Relaxed structures from a DFT study of these cases:
- tetrakis(dimethylamido)zirconium adsorbed on a full inhibitor layer of aniline (bound by aniline → C6H6N* + ½ H2; 2.7 per nm²) on bare W(110)
- the reaction [C6H5N]H* + Zr(NMe2)4 → [C6H5N]Zr(NMe2)3* + HNMe2 (Zr(NMe2)4 = tetrakis(dimethylamido)zirconium) at a full inhibitor layer of aniline (bound by aniline → C6H6N* + ½ H2; 2.7 per nm²) on bare W(110)
- the reaction Zr(NMe2)4 → C8H23N4Zr* + H* (by C-H scission; Zr(NMe2)4 = tetrakis(dimethylamido)zirconium) at a full inhibitor layer of aniline (bound by aniline → C6H6N* + ½ H2; 2.7 per nm²) on bare W(110)
- the reaction Zr(NMe2)4 → Zr(NMe2)3* + NMe2* (Zr(NMe2)4 = tetrakis(dimethylamido)zirconium) at a full inhibitor layer of aniline (bound by aniline → C6H6N* + ½ H2; 2.7 per nm²) on bare W(110)
- tetrakis(dimethylamido)zirconium adsorbed on a full inhibitor layer of aniline (bound by aniline → C6H6N* + ½ H2; 2.7 per nm²), less one molecule per cell, on bare W(110)
- the reaction Zr(NMe2)4 → C8H23N4Zr* + H* (by C-H scission; Zr(NMe2)4 = tetrakis(dimethylamido)zirconium) at a full inhibitor layer of aniline (bound by aniline → C6H6N* + ½ H2; 2.7 per nm²), less one molecule per cell, on bare W(110)

They can include metastable forms and reference structures, such as a clean host or a free molecule. Learned potentials proposed many of the starting structures, and made any amorphous part.

A slab (C32H48N8W84Zr, net moment 0.8 μB), relaxed in r2SCAN+rVV10 with the first 42 atoms held:
173
Lattice="12.9382 0 0 -5.9863 11.47 0 0 0 30" pbc="T T F"
W 3.862 0.273 6
W 11.586 0.819 6
W 6.373 1.365 6
W 1.159 1.912 6
W 8.883 2.458 6
W 3.669 3.004 6
W -1.545 3.55 6
W 6.179 4.096 6
W 0.965 4.643 6
W 8.69 5.189 6
W 3.476 5.735 6
W -1.738 6.281 6
W 5.986 6.827 6
W 0.772 7.374 6
W 8.497 7.92 6
W 3.283 8.466 6
W -1.931 9.012 6
W 5.793 9.558 6
W 0.579 10.104 6
W -4.635 10.651 6
W 3.09 11.197 6
W 0 0 8.235
W 7.724 0.546 8.235
W 2.51 1.092 8.235
W 10.235 1.639 8.235
W 5.021 2.185 8.235
W -0.193 2.731 8.235
W 7.531 3.277 8.235
W 2.317 3.823 8.235
W 10.042 4.37 8.235
W 4.828 4.916 8.235
W -0.386 5.462 8.235
W 7.338 6.008 8.235
W 2.124 6.554 8.235
W -3.09 7.101 8.235
W 4.635 7.647 8.235
W -0.579 8.193 8.235
W 7.145 8.739 8.235
W 1.931 9.285 8.235
W -3.283 9.832 8.235
W 4.441 10.378 8.235
W -0.772 10.924 8.235
W 3.868 0.269 10.445
W 0.762 7.403 10.431
W 3.286 8.452 10.446
W 0.592 10.111 10.426
W 3.112 11.17 10.419
W 11.589 0.839 10.46
W 6.352 1.363 10.465
W 1.153 1.913 10.528
W 8.888 2.465 10.482
W 3.637 3.011 10.481
W -1.549 3.55 10.453
W 6.197 4.075 10.46
W 0.966 4.645 10.494
W 8.701 5.188 10.483
W 3.461 5.745 10.485
W -1.75 6.282 10.471
W 5.996 6.816 10.458
W 8.497 7.921 10.504
W -1.935 9.021 10.484
W 5.808 9.553 10.517
W -4.632 10.655 10.507
W -0.395 5.519 12.549
W 7.853 0.531 12.591
W 10.257 1.71 12.606
W 4.841 4.861 12.638
W 7.298 5.989 12.648
W -0.574 8.242 12.598
W 4.404 10.418 12.578
W 2.624 1.047 12.702
W 5.025 2.155 12.65
W -0.177 2.768 12.687
W 7.509 3.277 12.715
W 9.993 4.367 12.681
W 2.072 6.566 12.656
W 4.621 7.626 12.72
W 7.062 8.738 12.695
W 1.929 9.247 12.683
W -3.249 9.798 12.682
W -0.688 10.924 12.701
W 12.788 0.004 12.823
W -3.044 7.1 12.755
W 2.275 3.913 12.853
H -3.158 8.459 14.022
N 6.282 2.135 14.356
N 2.687 5.574 14.41
N 0.999 3.153 14.467
N 9.932 5.629 14.489
C 6.626 0.735 14.552
C 4.064 5.992 14.578
C -3.759 11.071 14.625
C 0.999 1.756 14.701
C 0.113 9.786 14.73
C -5.111 10.411 14.663
C 2.482 10.538 14.679
C 8.046 0.476 14.753
C 2.273 1.07 14.818
C 5.01 4.915 14.82
C 6.429 5.271 14.836
C 5.834 7.701 14.801
C -0.371 11.17 14.831
H 9.016 5.413 14.865
C 6.86 6.642 14.854
H -0.599 6.788 14.903
C 4.419 7.373 14.877
C 1.542 9.453 14.86
C -0.245 1.109 14.998
H 3.508 10.355 15.024
H -0.569 9.034 15.139
H 7.86 9.391 15.051
C 6.656 11.168 15.07
H 6.056 2.638 15.215
H 0.575 3.712 15.205
H -2.99 10.555 15.206
H 8.647 1.197 15.3
H 11.843 1.715 15.294
H 7.098 4.544 15.294
H 2.158 5.489 15.276
H 6.089 8.623 15.313
H 4.656 4.062 15.393
H 7.77 6.878 15.4
H 3.732 8.012 15.418
H 3.005 1.498 15.498
C -2.077 5.353 15.511
H 1.808 8.611 15.493
H 5.81 10.67 15.526
H -1.227 11.402 15.459
C -0.847 6.011 15.626
H -2.914 8.181 16.158
H 9.601 3.853 16.395
C 10.542 4.39 16.485
C 0.014 5.737 16.687
H 0.931 6.311 16.783
H 5.183 1.803 16.886
C -2.757 8.25 17.243
H 1.574 0.665 17.273
H 0.329 11.051 17.293
H 7.637 7.903 17.363
H -1.725 8.573 17.407
C -1.53 4.111 17.53
C -0.315 4.788 17.647
H -2.865 7.243 17.665
C 7.949 8.859 17.772
H -0.072 0.776 17.881
C 4.789 1.737 17.911
H 3.832 2.264 17.937
N -3.691 9.188 17.853
H 1.024 2.168 18.022
C 0.965 1.072 18.096
H 7.205 9.544 18.161
N 4.626 0.362 18.323
H 11.133 3.363 18.266
C -0.108 11.096 18.3
H 0.349 4.59 18.479
H 5.491 2.276 18.565
H -0.259 10.061 18.637
H 6.622 0.077 18.974
Zr -2.975 10.818 19.064
N 1.42 0.569 19.377
H 12.495 0.677 20.36
C 0.603 0.995 20.484
H 0.598 2.091 20.583
H -4.311 9.047 20.793
N -2.44 10.014 20.865
H -0.534 10.803 21.215
H 0.981 0.575 21.417
C -3.417 9.101 21.427
H -3.022 8.079 21.516
C -1.244 10.108 21.667
H -0.747 9.132 21.773
H -3.744 9.422 22.427
H -1.467 10.469 22.681

A slab (C24H24N4W84), relaxed in r2SCAN+rVV10 with the first 42 atoms held:
136
Lattice="12.9382 0 0 -5.9863 11.47 0 0 0 25" pbc="T T F"
W 3.862 0.273 6
W 11.586 0.819 6
W 6.373 1.365 6
W 1.159 1.912 6
W 8.883 2.458 6
W 3.669 3.004 6
W -1.545 3.55 6
W 6.179 4.096 6
W 0.965 4.643 6
W 8.69 5.189 6
W 3.476 5.735 6
W -1.738 6.281 6
W 5.986 6.827 6
W 0.772 7.374 6
W 8.497 7.92 6
W 3.283 8.466 6
W -1.931 9.012 6
W 5.793 9.558 6
W 0.579 10.104 6
W -4.635 10.651 6
W 3.09 11.197 6
W 0 0 8.235
W 7.724 0.546 8.235
W 2.51 1.092 8.235
W 10.235 1.639 8.235
W 5.021 2.185 8.235
W -0.193 2.731 8.235
W 7.531 3.277 8.235
W 2.317 3.823 8.235
W 10.042 4.37 8.235
W 4.828 4.916 8.235
W -0.386 5.462 8.235
W 7.338 6.008 8.235
W 2.124 6.554 8.235
W -3.09 7.101 8.235
W 4.635 7.647 8.235
W -0.579 8.193 8.235
W 7.145 8.739 8.235
W 1.931 9.285 8.235
W -3.283 9.832 8.235
W 4.441 10.378 8.235
W -0.772 10.924 8.235
W 3.859 0.245 10.45
W -1.558 3.563 10.43
W 6.217 4.087 10.429
W 0.774 7.4 10.448
W 11.579 0.842 10.451
W 6.372 1.34 10.478
W 1.153 1.917 10.495
W 8.886 2.458 10.478
W 3.661 2.988 10.501
W 0.976 4.638 10.486
W 8.7 5.199 10.473
W 3.469 5.738 10.488
W -1.742 6.298 10.477
W 5.992 6.828 10.465
W 8.484 7.923 10.495
W 3.278 8.448 10.456
W -1.936 9.01 10.465
W 5.786 9.549 10.503
W 0.582 10.111 10.479
W -4.637 10.643 10.485
W 3.084 11.171 10.463
W 10.244 1.696 12.574
W 4.998 2.15 12.585
W 7.531 3.298 12.595
W 4.871 4.81 12.607
W -0.361 5.493 12.552
W 2.14 6.514 12.644
W 4.408 10.389 12.576
W 12.847 0.082 12.679
W 2.574 1.048 12.715
W -0.222 2.783 12.653
W 10.043 4.39 12.694
W 7.321 6.023 12.689
W -3.053 7.113 12.678
W -0.573 8.223 12.682
W 1.961 9.222 12.717
W -3.359 9.806 12.688
W -0.756 10.909 12.681
W 7.736 0.606 12.758
W 4.659 7.619 12.762
W 7.122 8.78 12.75
W 2.235 3.84 12.877
N 0.914 2.815 14.449
N 2.677 5.499 14.431
N -2.936 5.716 14.425
C 1.04 1.386 14.592
C 4.088 5.801 14.58
C 6.393 4.878 14.655
C -3.487 10.874 14.712
H -0.616 4.569 14.845
C 4.948 4.641 14.765
H 9.075 5.704 14.833
C 6.029 7.34 14.767
C 0.528 8.683 14.758
C -0.587 9.608 14.775
C -4.669 9.963 14.764
C 7.033 0.024 14.902
C -0.11 0.566 14.905
C 2.368 0.866 14.853
N 7.419 1.329 14.886
C 6.959 6.201 14.854
C 4.58 7.155 14.878
C 1.87 9.151 14.944
C 2.135 10.545 14.855
C 6.961 10.622 14.887
C -0.331 11.038 14.887
H 6.601 1.925 15.016
H 7.022 4.054 15.013
H 0.34 7.67 15.101
H -1.493 9.22 15.22
H 3.097 10.92 15.188
H 11.917 1.035 15.256
H 0.651 3.283 15.313
H 4.573 3.785 15.321
H 2.133 5.583 15.287
H 6.394 8.217 15.29
H 6.135 10.068 15.319
H -2.656 10.486 15.284
H 4.943 0.175 15.437
H 2.581 8.5 15.419
H -4.523 9.108 15.422
C -2.024 6.03 15.457
H 2.988 1.404 15.565
C -0.804 5.363 15.572
H 7.736 6.302 15.612
H 4.051 7.771 15.597
H -3.299 7.515 16.344
C -2.359 6.98 16.431
C 0.043 5.612 16.65
H 0.955 5.035 16.771
C -1.502 7.241 17.491
C -0.296 6.556 17.611
H -1.78 7.982 18.232
H 0.362 6.745 18.45

A slab (C32H48N8W84Zr), relaxed in r2SCAN+rVV10 with the first 42 atoms held:
173
Lattice="12.9382 0 0 -5.9863 11.47 0 0 0 30" pbc="T T F"
W 3.862 0.273 6
W 11.586 0.819 6
W 6.373 1.365 6
W 1.159 1.912 6
W 8.883 2.458 6
W 3.669 3.004 6
W -1.545 3.55 6
W 6.179 4.096 6
W 0.965 4.643 6
W 8.69 5.189 6
W 3.476 5.735 6
W -1.738 6.281 6
W 5.986 6.827 6
W 0.772 7.374 6
W 8.497 7.92 6
W 3.283 8.466 6
W -1.931 9.012 6
W 5.793 9.558 6
W 0.579 10.104 6
W -4.635 10.651 6
W 3.09 11.197 6
W 0 0 8.235
W 7.724 0.546 8.235
W 2.51 1.092 8.235
W 10.235 1.639 8.235
W 5.021 2.185 8.235
W -0.193 2.731 8.235
W 7.531 3.277 8.235
W 2.317 3.823 8.235
W 10.042 4.37 8.235
W 4.828 4.916 8.235
W -0.386 5.462 8.235
W 7.338 6.008 8.235
W 2.124 6.554 8.235
W -3.09 7.101 8.235
W 4.635 7.647 8.235
W -0.579 8.193 8.235
W 7.145 8.739 8.235
W 1.931 9.285 8.235
W -3.283 9.832 8.235
W 4.441 10.378 8.235
W -0.772 10.924 8.235
W 3.87 0.253 10.44
W 6.207 4.1 10.417
W 0.775 7.404 10.444
W 3.276 8.459 10.45
W 0.576 10.11 10.45
W 11.586 0.841 10.474
W 6.362 1.357 10.459
W 1.147 1.905 10.527
W 8.893 2.464 10.479
W 3.661 2.989 10.502
W -1.569 3.521 10.493
W 0.971 4.634 10.484
W 8.706 5.197 10.468
W 3.463 5.743 10.486
W -1.736 6.288 10.466
W 5.984 6.825 10.455
W 8.485 7.918 10.465
W -1.931 9.009 10.458
W 5.789 9.561 10.507
W -4.632 10.651 10.483
W 3.091 11.212 10.493
W -0.372 5.498 12.542
W 7.743 0.556 12.636
W 5.026 2.164 12.596
W 7.511 3.3 12.555
W 4.881 4.829 12.617
W 2.119 6.528 12.629
W -3.312 9.776 12.613
W 4.457 10.406 12.583
W 2.611 1.034 12.697
W -0.184 2.744 12.671
W 10.01 4.416 12.699
W 7.305 6.025 12.67
W -3.053 7.131 12.652
W 4.642 7.625 12.744
W -0.569 8.221 12.667
W 7.103 8.742 12.661
W 1.952 9.263 12.73
W -0.771 10.927 12.673
W 12.84 0.016 12.815
W 10.197 1.707 12.914
W 2.272 3.877 12.865
N 1.073 2.993 14.444
N 2.645 5.52 14.418
N -2.953 5.837 14.425
C 1.153 1.583 14.647
C 4.041 5.843 14.591
C -4.95 10.252 14.638
C 1.814 10.815 14.649
C -3.62 10.932 14.6
C 6.355 4.976 14.675
C -0.69 9.482 14.727
C 2.425 0.928 14.823
H -0.603 4.709 14.819
C 4.921 4.701 14.771
H 9.052 5.875 14.819
C 5.923 7.429 14.829
C 0.538 8.699 14.757
C 6.592 0.123 14.913
C 6.891 6.316 14.852
C 4.498 7.193 14.9
C 1.807 9.372 14.881
C -0.635 10.918 14.922
C -0.068 0.925 14.995
N 9.9 1.782 15.001
H 9.079 3.716 15.012
H 6.984 4.155 15.03
H 8.03 9.223 15
H 2.713 11.284 14.986
H -1.582 8.994 15.102
C 6.836 10.995 15.076
H 7.542 1.827 15.246
H 0.483 7.701 15.173
H -2.872 10.38 15.161
H 12.041 1.554 15.265
H 0.774 3.5 15.274
H 4.555 3.814 15.285
H 2.089 5.579 15.268
H 6.253 8.335 15.328
H -1.444 11.423 15.43
H 3.15 1.355 15.509
N 6.682 1.363 15.54
C -2.058 6.116 15.476
H 3.866 7.855 15.475
H 6.005 10.463 15.509
C -0.82 5.474 15.575
H 7.692 6.432 15.584
H 2.551 8.965 15.552
C 9.544 3.006 15.699
H 4.402 11.302 15.656
C 10.121 0.806 16.059
H 10.424 3.496 16.14
H -3.379 7.523 16.421
H 8.844 2.81 16.528
C -2.43 7 16.5
H 9.212 0.689 16.671
C -0.001 5.679 16.682
H 10.911 1.115 16.76
H 0.927 5.123 16.789
H 2.153 2.74 17.034
H 1.065 10.224 17.194
H 3.521 3.804 17.392
H 5.399 4.955 17.39
H 2.338 0.338 17.462
Zr 5.95 1.824 17.483
C -1.598 7.221 17.589
N 3.892 1.754 17.72
C 3.003 2.897 17.717
H 7.002 5.609 17.689
C -0.378 6.558 17.693
C 3.186 0.552 18.13
C 6.246 4.913 18.078
H -2.132 11.157 18.112
N 6.78 3.57 18.182
C 1.055 10.381 18.273
H -1.908 7.911 18.366
N 6.626 0.256 18.588
H 8.762 4.19 18.575
H 0.263 6.713 18.552
H 2.585 3.09 18.717
H 0.372 9.637 18.712
H 2.064 10.164 18.657
C 7.978 3.549 19.002
H 2.783 0.65 19.15
H 8.385 2.536 19.075
H 5.917 5.295 19.056
C 6.511 0.497 20.012
H 7.778 3.909 20.023
H 6.149 1.516 20.209
H 7.477 0.394 20.528
H -0.186 11.273 20.486

A slab (C32H48N8W84Zr), relaxed in r2SCAN+rVV10 with the first 42 atoms held:
173
Lattice="12.9382 0 0 -5.9863 11.47 0 0 0 30" pbc="T T F"
W 3.862 0.273 6
W 11.586 0.819 6
W 6.373 1.365 6
W 1.159 1.912 6
W 8.883 2.458 6
W 3.669 3.004 6
W -1.545 3.55 6
W 6.179 4.096 6
W 0.965 4.643 6
W 8.69 5.189 6
W 3.476 5.735 6
W -1.738 6.281 6
W 5.986 6.827 6
W 0.772 7.374 6
W 8.497 7.92 6
W 3.283 8.466 6
W -1.931 9.012 6
W 5.793 9.558 6
W 0.579 10.104 6
W -4.635 10.651 6
W 3.09 11.197 6
W 0 0 8.235
W 7.724 0.546 8.235
W 2.51 1.092 8.235
W 10.235 1.639 8.235
W 5.021 2.185 8.235
W -0.193 2.731 8.235
W 7.531 3.277 8.235
W 2.317 3.823 8.235
W 10.042 4.37 8.235
W 4.828 4.916 8.235
W -0.386 5.462 8.235
W 7.338 6.008 8.235
W 2.124 6.554 8.235
W -3.09 7.101 8.235
W 4.635 7.647 8.235
W -0.579 8.193 8.235
W 7.145 8.739 8.235
W 1.931 9.285 8.235
W -3.283 9.832 8.235
W 4.441 10.378 8.235
W -0.772 10.924 8.235
W 6.203 4.078 10.432
W 0.771 7.389 10.44
W 3.282 8.454 10.442
W 0.589 10.107 10.439
W 3.864 0.265 10.46
W 11.583 0.844 10.465
W 6.361 1.348 10.463
W 1.147 1.931 10.475
W 8.889 2.45 10.49
W 3.671 3.014 10.484
W -1.574 3.533 10.473
W 0.966 4.644 10.481
W 8.701 5.206 10.467
W 3.462 5.741 10.494
W -1.748 6.286 10.462
W 5.989 6.828 10.471
W 8.485 7.943 10.506
W -1.934 9.019 10.467
W 5.78 9.554 10.502
W -4.642 10.649 10.462
W 3.114 11.203 10.478
W 2.582 1.09 12.552
W 7.553 3.315 12.552
W 4.888 4.786 12.631
W -0.362 5.47 12.575
W -0.591 8.165 12.603
W 4.406 10.415 12.592
W 12.879 0.037 12.656
W 7.783 0.566 12.697
W 5.084 2.114 12.714
W -0.165 2.772 12.66
W 10.022 4.425 12.698
W 7.287 6.034 12.675
W 2.106 6.522 12.657
W -3.036 7.139 12.662
W 4.62 7.633 12.743
W 1.934 9.245 12.663
W -0.744 10.859 12.667
W 2.278 3.787 12.818
W 7.083 8.766 12.756
W -3.32 9.815 12.799
W 10.25 1.729 12.947
N 1.238 2.497 14.378
N 2.592 5.441 14.41
N -2.969 5.842 14.42
C 1.299 1.03 14.472
C 0.112 9.44 14.549
C 3.971 5.82 14.592
C 2.526 0.225 14.654
C 6.195 0.439 14.702
C 6.307 5.003 14.693
C 2.297 10.55 14.703
C 0.072 0.395 14.832
C 7.635 0.39 14.84
C 4.879 4.712 14.783
H 9.033 5.852 14.808
C 5.813 7.437 14.849
C 1.551 9.311 14.798
C -4.853 9.605 14.798
C -0.58 10.708 14.807
H -0.478 4.881 14.857
C 6.816 6.351 14.861
C 4.389 7.18 14.896
H -0.478 8.555 14.862
C -3.555 10.254 14.929
C 6.899 10.453 14.853
N 5.528 1.694 14.958
N 10.156 1.875 15.013
H 6.271 2.401 14.975
H 9.141 3.715 14.956
H 3.388 0.75 15.053
H 6.966 4.213 15.061
H 3.321 10.507 15.064
H 12.236 1.049 15.168
H 2.017 5.522 15.244
H 1.149 2.931 15.3
H 4.505 3.819 15.274
H 8.041 8.652 15.315
H 5.986 10.054 15.274
H 8.092 1.166 15.429
H 3.735 7.846 15.447
H 6.103 8.309 15.413
H -1.462 10.711 15.427
C -2.092 6.173 15.475
H 1.896 8.516 15.45
C -0.798 5.654 15.575
H 7.611 6.472 15.601
C 9.585 3.034 15.682
H -2.893 9.808 15.665
H 4.802 11.455 15.761
C 10.419 0.943 16.104
H 10.342 3.585 16.258
H 8.793 2.735 16.392
H -3.547 7.436 16.425
C -2.549 7.017 16.498
H 9.501 0.756 16.682
C -0.002 5.969 16.674
H 11.144 1.356 16.824
H 0.981 5.525 16.78
Zr 5.108 1.495 17.145
H 1.852 3.684 17.147
H 1.192 10.732 17.053
H 1.363 1.297 17.151
H 5.643 4.537 17.235
H 2.618 0.155 17.619
N 3.237 2.176 17.607
H 3.462 4.266 17.601
H 7.372 4.621 17.574
C -1.751 7.324 17.588
C -0.465 6.801 17.684
H 0.265 9.358 17.65
C 2.224 1.158 17.821
C 2.711 3.502 17.812
C 6.418 4.201 17.927
C 0.608 10.369 17.903
N 6.477 2.753 18.005
N -0.494 11.261 18.193
H -2.139 7.97 18.367
H 0.16 7.023 18.541
H 8.493 2.757 18.641
H 2.351 3.649 18.842
H 1.286 10.289 18.767
H 1.85 1.17 18.856
C 7.517 2.341 18.931
H 6.21 4.642 18.913
H 7.606 1.255 18.96
H -1.644 9.925 19.373
C -1.176 10.919 19.423
H 4.027 0.175 19.653
H 7.304 2.696 19.95
H -0.475 10.907 20.27

A slab (C24H24N4W84), relaxed in r2SCAN+rVV10 with the first 42 atoms held:
136
Lattice="12.9382 0 0 -5.9863 11.47 0 0 0 25" pbc="T T F"
W 3.862 0.273 6
W 11.586 0.819 6
W 6.373 1.365 6
W 1.159 1.912 6
W 8.883 2.458 6
W 3.669 3.004 6
W -1.545 3.55 6
W 6.179 4.096 6
W 0.965 4.643 6
W 8.69 5.189 6
W 3.476 5.735 6
W -1.738 6.281 6
W 5.986 6.827 6
W 0.772 7.374 6
W 8.497 7.92 6
W 3.283 8.466 6
W -1.931 9.012 6
W 5.793 9.558 6
W 0.579 10.104 6
W -4.635 10.651 6
W 3.09 11.197 6
W 0 0 8.235
W 7.724 0.546 8.235
W 2.51 1.092 8.235
W 10.235 1.639 8.235
W 5.021 2.185 8.235
W -0.193 2.731 8.235
W 7.531 3.277 8.235
W 2.317 3.823 8.235
W 10.042 4.37 8.235
W 4.828 4.916 8.235
W -0.386 5.462 8.235
W 7.338 6.008 8.235
W 2.124 6.554 8.235
W -3.09 7.101 8.235
W 4.635 7.647 8.235
W -0.579 8.193 8.235
W 7.145 8.739 8.235
W 1.931 9.285 8.235
W -3.283 9.832 8.235
W 4.441 10.378 8.235
W -0.772 10.924 8.235
W -1.561 3.564 10.435
W 6.207 4.068 10.449
W 0.77 7.394 10.446
W 3.284 8.448 10.444
W 0.584 10.103 10.44
W 3.105 11.168 10.444
W 3.867 0.274 10.477
W 11.588 0.839 10.453
W 6.357 1.349 10.467
W 1.15 1.937 10.472
W 8.893 2.456 10.477
W 3.659 3.019 10.474
W 0.963 4.649 10.489
W 8.696 5.201 10.477
W 3.465 5.74 10.493
W -1.756 6.292 10.479
W 5.993 6.823 10.472
W 8.49 7.94 10.521
W -1.936 9.026 10.478
W 5.789 9.544 10.5
W -4.641 10.651 10.475
W 2.572 1.116 12.561
W 10.269 1.716 12.59
W 7.567 3.31 12.609
W 4.871 4.793 12.631
W -0.367 5.478 12.578
W -0.589 8.184 12.627
W 4.399 10.397 12.579
W 12.855 0.053 12.67
W 7.828 0.541 12.664
W -0.187 2.783 12.663
W 10.025 4.383 12.707
W 7.289 6.026 12.691
W 2.102 6.533 12.666
W -3.039 7.133 12.694
W 4.624 7.62 12.74
W 1.938 9.244 12.691
W -0.708 10.866 12.689
W 5.081 2.123 12.765
W 2.259 3.807 12.837
W 7.089 8.763 12.757
W -3.324 9.824 12.814
N 1.139 2.561 14.404
N 2.594 5.473 14.426
N -2.944 5.725 14.426
C 1.192 1.101 14.523
C 6.34 0.537 14.639
C 3.978 5.845 14.596
C 0.179 9.531 14.604
C 2.443 0.342 14.707
N 5.698 1.811 14.661
C 6.31 5.004 14.737
C 2.403 10.598 14.714
C 7.79 0.468 14.82
C 4.879 4.733 14.798
C 5.838 7.443 14.843
C 1.621 9.383 14.837
C -4.864 9.678 14.818
C -0.477 10.828 14.819
C -0.039 0.434 14.869
H 9.081 5.69 14.866
C 6.827 6.349 14.873
C 4.41 7.202 14.892
H -0.417 8.665 14.944
C -3.581 10.364 14.941
C 6.854 10.485 14.871
H -0.714 4.382 15.02
H 3.296 0.881 15.115
H 6.954 4.2 15.097
H 3.441 10.543 15.064
H 12.069 1.018 15.245
H 1.002 3.012 15.31
H 4.493 3.865 15.318
H 2.016 5.576 15.258
H 8.054 8.725 15.339
H 5.95 10.059 15.286
H 8.281 1.229 15.418
C -1.994 6.041 15.436
H 3.765 7.877 15.443
H 6.135 8.316 15.399
H 1.956 8.584 15.489
H -1.335 10.911 15.47
H 5.681 2.294 15.554
C -0.844 5.273 15.634
H 7.65 6.489 15.576
H -2.89 9.946 15.664
H -3.131 7.714 16.145
C -2.236 7.119 16.297
C 0.046 5.593 16.659
H 0.904 4.953 16.847
C -1.339 7.443 17.302
C -0.183 6.684 17.486
H -1.538 8.292 17.945
H 0.511 6.929 18.28

A slab (C32H48N8W84Zr), relaxed in r2SCAN+rVV10 with the first 42 atoms held:
173
Lattice="12.9382 0 0 -5.9863 11.47 0 0 0 30" pbc="T T F"
W 3.862 0.273 6
W 11.586 0.819 6
W 6.373 1.365 6
W 1.159 1.912 6
W 8.883 2.458 6
W 3.669 3.004 6
W -1.545 3.55 6
W 6.179 4.096 6
W 0.965 4.643 6
W 8.69 5.189 6
W 3.476 5.735 6
W -1.738 6.281 6
W 5.986 6.827 6
W 0.772 7.374 6
W 8.497 7.92 6
W 3.283 8.466 6
W -1.931 9.012 6
W 5.793 9.558 6
W 0.579 10.104 6
W -4.635 10.651 6
W 3.09 11.197 6
W 0 0 8.235
W 7.724 0.546 8.235
W 2.51 1.092 8.235
W 10.235 1.639 8.235
W 5.021 2.185 8.235
W -0.193 2.731 8.235
W 7.531 3.277 8.235
W 2.317 3.823 8.235
W 10.042 4.37 8.235
W 4.828 4.916 8.235
W -0.386 5.462 8.235
W 7.338 6.008 8.235
W 2.124 6.554 8.235
W -3.09 7.101 8.235
W 4.635 7.647 8.235
W -0.579 8.193 8.235
W 7.145 8.739 8.235
W 1.931 9.285 8.235
W -3.283 9.832 8.235
W 4.441 10.378 8.235
W -0.772 10.924 8.235
W -1.546 3.556 10.448
W 0.763 7.402 10.431
W 3.281 8.457 10.447
W 0.59 10.113 10.434
W 3.101 11.177 10.445
W 3.884 0.297 10.463
W 11.588 0.843 10.461
W 6.36 1.353 10.476
W 1.156 1.916 10.526
W 8.887 2.456 10.478
W 3.658 3.005 10.524
W 6.19 4.059 10.45
W 0.971 4.643 10.495
W 8.704 5.193 10.454
W 3.465 5.738 10.49
W -1.751 6.283 10.464
W 5.988 6.821 10.458
W 8.491 7.923 10.476
W -1.936 9.019 10.46
W 5.801 9.559 10.518
W -4.638 10.654 10.497
W 10.265 1.712 12.58
W 7.556 3.3 12.589
W -0.389 5.51 12.563
W 7.295 6.033 12.604
W 2.071 6.561 12.647
W -0.61 8.193 12.605
W -3.293 9.776 12.6
W 4.389 10.431 12.601
W 7.804 0.562 12.699
W 2.601 1.045 12.677
W -0.17 2.771 12.691
W 10.024 4.4 12.695
W 4.893 4.814 12.657
W -3.062 7.126 12.669
W 4.597 7.66 12.698
W 7.071 8.72 12.725
W 1.913 9.271 12.688
W -0.727 10.904 12.657
W 12.772 0.005 12.834
W 5.101 2.126 12.941
W 2.278 3.896 12.853
N 2.653 5.562 14.4
N 9.884 5.752 14.435
N 1.042 3.072 14.471
C -3.827 10.974 14.546
C 4.022 5.992 14.561
C 0.104 9.514 14.569
C -5.195 10.351 14.6
C 6.181 0.548 14.714
C 1.017 1.671 14.692
C 6.398 5.316 14.679
C 2.293 10.631 14.74
C 7.644 0.48 14.848
C 2.269 0.953 14.789
C 4.992 4.934 14.793
C 6.803 6.719 14.775
C 5.742 7.737 14.831
C 1.543 9.391 14.827
C -0.584 10.791 14.801
N 5.508 1.798 14.9
H -0.643 4.813 14.862
H 8.964 5.691 14.855
C 4.353 7.366 14.877
H -0.482 8.63 14.89
H 7.775 9.312 14.943
C -0.243 1.063 15.018
H -3.068 10.355 15.037
H 7.068 4.584 15.133
H 3.324 10.602 15.107
C 6.604 11.127 15.072
H 11.863 1.696 15.309
H 0.693 3.61 15.262
H 2.099 5.6 15.252
H 8.145 1.268 15.396
H 3.069 1.356 15.402
H 4.717 4.1 15.422
C -2.16 6.174 15.447
H 7.668 6.927 15.398
H 3.634 8.006 15.37
H 5.972 8.65 15.365
H -1.495 10.82 15.382
H 1.873 8.603 15.496
H 5.746 10.652 15.53
C -0.879 5.633 15.551
H 9.05 3.639 16.319
H -3.542 7.58 16.308
C -2.555 7.136 16.387
H 2.961 3.677 16.466
C -0.025 6.023 16.579
H 0.943 5.548 16.702
H 0.578 10.512 17.025
H -2.569 11.208 16.994
Zr 5.624 2.095 17.06
H 8.709 2.095 17.125
C 8.567 3.175 17.198
H 7.699 5.554 17.175
H 1.961 1.604 17.261
N 7.159 3.512 17.289
H 3.372 5.137 17.385
C -1.692 7.539 17.395
C 3.188 4.05 17.471
C -0.417 6.987 17.498
H 6.011 5.249 17.604
H 2.211 10.818 17.631
C 7.03 4.883 17.735
N 3.603 0.371 17.769
C 1.139 10.893 17.88
C 2.324 1.018 18.101
N 4.313 3.36 18.051
H 9.124 3.521 18.084
H 2.277 3.924 18.08
H -2.021 8.28 18.114
N 6.747 0.776 18.213
H 0.252 7.289 18.296
H 1.559 0.279 18.369
H -1.13 10.391 18.646
H 0.968 10.205 18.726
H 7.309 4.992 18.797
H 2.482 1.683 18.949
C -1.965 11.028 18.919
H -2.79 10.406 19.293
H 8.49 1.002 19.391
C 7.405 1.184 19.436
C 4.497 3.743 19.431
H 4.644 4.829 19.542
H 7.263 2.25 19.621
H 4.347 0.221 19.723
H 5.371 3.249 19.861
H 3.625 3.475 20.049
H 7.025 0.627 20.308
